Compound & System & Method & Remark & C_Q (e²qQ/h) of ²H [MHz] & Electric-field-gradient (EFG) asymmetry η \\
\hline
amorphous InGaZnO4 (cooled at 3 K/ps) & H atom (neighbours Zn at 1.66 Å (which has 3 O), In at 2.12 Å (4 O); nearest O at 2.50 and 2.57 Å) at an O vacancy holding one H (charge -1; as H on metal; the missing O was bonded to 2 In and 2 Zn; nearest metals In at 1.7 Å, Zn at 1.9 Å, In at 2.1 Å, Zn at 2.4 Å and Ga at 3.4 Å) & HSE06 on r²SCAN geometries & such values missed their lab check, which had only other elements; a learned potential made the glass; it may ionize in a larger cell; metals trap two of the electrons, and in HSE06 such forms are almost never as stable as charge +1 & 0.059 & 0.11 \\
amorphous ternary oxide containing indium and zinc in a mole ratio of 2 to 1 & H atom (of a hydroxyl; nearest O at 0.986 and 1.83 Å; its O has In at 2.21 Å (which has 6 O), In at 2.23 Å (5 O)) at an O vacancy holding two H (charge +2; as one H on metal and a hydroxyl; the missing O was bonded to 4 In; nearest metals In at 1.9 Å, In at 2.0 Å, In at 2.4 Å, In at 2.6 Å and In at 3.3 Å) & HSE06 on r²SCAN geometries & such values missed their lab check, which had only other elements; a learned potential made the glass; includes a lasting rearrangement of the glass & 0.232 & 0.09 \\
amorphous ternary oxide containing gallium and zinc in a mole ratio of 2 to 1 & H atom (neighbours Ga at 1.54 Å (which has 3 O); nearest O at 2.80 and 2.87 Å) at interstitial H (charge -1; as H on metal; nearest metals Ga at 1.5 Å, Ga at 3.3 Å, Zn at 3.3 Å, Ga at 3.3 Å and Ga at 3.4 Å) & DFT-r2SCAN & such values missed their lab check, which had only other elements; a learned potential made the glass; usually not the lowest form at this charge; includes a lasting rearrangement of the glass & 0.079 & 0.03 \\
amorphous ternary oxide containing gallium and zinc in a mole ratio of 1 to 1 & H atom (of a hydroxyl; nearest O at 0.983 and 1.73 Å; its O has Ga at 2.02 Å (which has 6 O), Zn at 2.11 Å (3 O), Zn at 2.12 Å (4 O)) at interstitial H (charge -1; as a hydroxyl; nearest metals Zn at 2.2 Å, Zn at 2.3 Å, Ga at 2.4 Å, Ga at 2.5 Å and Zn at 2.6 Å) & DFT-r2SCAN & such values missed their lab check, which had only other elements; a learned potential made the glass; metals trap two of the electrons; includes a lasting rearrangement of the glass & 0.231 & 0.07 \\
amorphous ternary oxide containing indium and gallium in a mole ratio of 1 to 1 & H atom (neighbours In at 1.85 Å (which has 5 O), In at 2.12 Å (5 O); nearest O at 2.53 and 2.74 Å; H at 2.28 Å) at an O vacancy holding two H (charge 0; as two H on metals; the missing O was bonded to 3 Ga; nearest metals Ga at 1.6 Å, Ga at 2.1 Å, Ga at 2.4 Å, In at 3.3 Å and Ga at 3.4 Å) & LAK on r²SCAN geometries & such values missed their lab check, which had only other elements; a learned potential made the glass; includes a lasting rearrangement of the glass & 0.037 & 0.70 \\
amorphous ternary oxide containing indium and zinc in a mole ratio of 1 to 2 & H atom (neighbours Zn at 1.66 Å (which has 3 O), In at 2.06 Å (5 O); nearest O at 2.65 and 2.75 Å) at an O vacancy holding one H (charge -1; as H on metal; the missing O was bonded to 2 In and 2 Zn; nearest metals Zn at 1.9 Å, In at 2.1 Å, Zn at 2.4 Å, In at 2.5 Å and Zn at 2.9 Å) & DFT-r2SCAN & such values missed their lab check, which had only other elements; a learned potential made the glass; it may ionize in a larger cell; metals trap two of the electrons, and in HSE06 such forms are almost never as stable as charge +1; includes a lasting rearrangement of the glass & 0.046 & 0.40 \\